* OH-terminated amorphous SiO2 (4.1 OH nm⁻²), tetrakis(dimethylamido)hafnium adsorbed on a full inhibitor layer of acetic acid (bound by AcOH + OH* → C2H3O2* + H2O; 3.4 per nm²), less one molecule per cell,, lateral cell area: 1.45 nm²: r²SCAN+rVV10 (remark: not checked against measurements; one patch of a glass that a learned potential made; the slab has a lower form) molecular E_ads, negative for exothermic adsorption -1.01 eV
* bare W(110), H2O adsorbed on a full inhibitor layer of aniline (bound by aniline → C6H6N* + ½ H2; 2.0 per nm²), 1.48 nm² cell: RPBE//r²SCAN+rVV10 (remark: r2SCAN+rVV10 missed its lab check on layers' densities and losses; includes a rearrangement of the surface) molecular E_ads, negative for exothermic adsorption -0.27 eV
* NH2/NH-terminated amorphous Si3N4 (4.3 NH2/nm², 4.3 NH/nm²), MoCl5 adsorbed on a full inhibitor layer of methanesulfonic acid (bound by MeSO3H + NH2* → CH3SO3* + NH3; 3.4 per nm²), lateral cell area: 1.16 nm²: HSE06-D3(BJ)//r²SCAN+rVV10 (remark: not checked against measurements; one patch of a glass that a learned potential made; the slab has a lower form) molecular E_ads, negative for exothermic adsorption -0.89 eV